DFT results

Calculations on GeSi6Sn5 (space group P31m) with SevenNet-l3i5 (machine-learned potential) yield a bulk modulus B0 of 49 GPa.
Calculations on CoNiPd (space group P3m1) with MACE-MPA-0 (machine-learned potential) yield a bulk modulus B0 of 188 GPa.